{"compound": "Ca3Sc2Ti3O12", "space_group": "Ia-3d", "method": "DD-r2SCANH", "computed band gap [eV]": 6.86}
{"compound": "Sr2SnSe3", "space_group": "Imm2, no. 44", "method": "HSE", "computed band gap [eV]": 2.29}
{"compound": "Pb3S2I2", "space_group": "R-3m", "method": "HSE", "computed band gap [eV]": 1.55}
{"compound": "B2 LiCl", "method": "HSE", "computed band gap [eV]": 5.75, "experiment": "LiCl (phase not stated): band gap = 9.4 eV (minimum gap)"}